r2SCAN run on ErCu2In [Fm-3m], Ge substituting for In, 1 in 8 finished: DOS near EF (about ±0.4 eV) = 0.990 states/eV per atom, spin polarisation in the vicinity of the Fermi level = -69.56 %, net spin magnetization integrated over the cell = 23.74 μ_B, largest single-site spin moment (m_max) = 2.942 μ_B
r2SCAN run on magnesium cyanamide [R-3m], W atom occupying a Mg lattice site, on 1 of 13 sublattice sites (remark: doubtful: the run may have ended in a false, metastable or unconverged electronic or spin state) finished: computed energy separation between the highest filled and lowest empty states = 0.000 eV
vdW-DF-cx run on InAl5As3Sb3 [P3m1], neutral Al on the Sb site (site 3 of 3), supercell size: 36 atoms, reference: pure elements (remark: doubtful: it includes the strain energy of another functional's geometry) finished: formation enthalpy = 2.32 eV
AM05 run on ScPd5Zn4 [P4/mmm] (remark: doubtful: it includes the strain energy of another functional's geometry) finished: E_f = -0.63 eV per atom
r2SCAN run on Hf2Co2In intermetallic, slab model of the (100) surface, film thickness ~7 Å, plane indexed on the ordered lattice, Mn replacing the outermost Co atoms finished: DOS near EF (about ±0.2 eV) = 0.547 states/eV per atom, spin polarisation in the vicinity of the Fermi level = 3.62 %, largest single-site spin moment (m_max) = 4.194 μ_B
r2SCAN run on Nb3S5 (niobium sulfide) [P1], Ti atom occupying a Nb lattice site (site 3 of 6), on 1 of 12 sublattice sites finished: length of lattice vector a = 5.835 Å, cell length b = 7.147 Å, lattice parameter c = 7.917 Å, ⟨dNN⟩ (dopant site, 6-fold coordination) = 2.467 Å, per-atom volume change ΔV/V0 = 0.045 %
r2SCAN run on SrSnS3 (strontium tin sulfide) [Cmcm], Sb atom occupying a S lattice site (5-fold site), on 1 of 18 sublattice sites finished: computed maximum gap around the Fermi energy = 0.314 eV, computed energy separation between the highest filled and lowest empty states = 0.314 eV
PBEsol+DMFT run on Ir4Co intermetallic, slab model of the (0001) surface, ~11 Å slab cut parallel to {111} of the cubic parent structure, with Pt occupying the outermost Ir sites finished: computed band gap = 0.00 eV